Calculations on CuMg2AlSe4 in I-42m, tetragonal with r²SCAN's bands fitted to HSE06's (with spin-orbit coupling) yield a band gap of the bands used, in HSE06 with spin-orbit coupling of 2.73 eV.
Calculations on BaZn2(PO4)2 in P2_1/c, monoclinic with DFT-HSE06 yield a formation energy of -2.4 eV/atom.
Calculations on V3Si in P42/n with r²SCAN, for the best-conducting or the mean polarisation (remark: above a zero of ε1 at 0.62 eV that is too damped to count) yield an energy of the lowest plasmon for the best-conducting or the mean polarisation of 20.40 eV.
Calculations on ZnAl2GeN4 in I-42m, tetragonal (start: r²SCAN) with GW (G0W0 from r²SCAN) yield a theoretical band gap of 4.7 eV.
With DFT-r2SCAN, we obtain for Zn2GeSe4 in I-42m, tetragonal a static dielectric constant of 10.
Calculations on CdMnGa4Se8 in P-4, tetragonal with r²SCAN+rVV10 yield a free path beyond which half of the heat is carried at 300 K by the Boltzmann equation in r2SCAN of 93.9 nm and a share of the heat-carrying phonons' scattering that is by four-phonon collisions at 300 K by the Boltzmann equation in r2SCAN of 10.0 %.
With Boltzmann equation in r²SCAN, we obtain for HgZrS2 in R-3m, rhombohedral (temperature: 300) a mean width of the phonons, as a share of their frequency, in r2SCAN with dispersion forces at 300 K of 24.0 %.
Calculations on MgAl5O8 in F-43m, cubic with DFT-r2SCAN yield a contrast of the reflectance between polarisations at 633 nm of 0 points and a redness a* less yellowness b* of 11.3.
Calculations on CaLaAlO4 in I4mm, tetragonal with ensemble Monte Carlo (on r²SCAN's valleys corrected by HSE06) yield a maximum drift velocity of electrons of 1.67 10⁷ cm/s, a field at which electrons reach 90% of their maximum velocity of 640 kV/cm, an electron mobility along the field by Monte Carlo of 89 cm²/(V s), a mean energy of electrons at 300 kV/cm of 0.068 eV, a mean velocity of electrons over their first 50 nm at 300 kV/cm of 1.09 10⁷ cm/s and a drift velocity of electrons at 300 kV/cm of 1.11 10⁷ cm/s.
With r²SCAN+rVV10, we obtain for Tb2Ti2O5S2 in I4/mmm, tetragonal a formation energy of -3.3 eV/atom.
Calculations on NaBaY(BO3)2 in R-3, rhombohedral with DFT-r2SCAN yield a net magnetic moment of 0.0 μB/atom.
With strained cells' levels (r²SCAN, without spin-orbit coupling), we obtain for MgCd2ZnSe4 in I-42m, tetragonal (temperature: 600, bands: hse06, carriers: electrons, doping: 19) an electrons' deformation potential of 4.2 eV.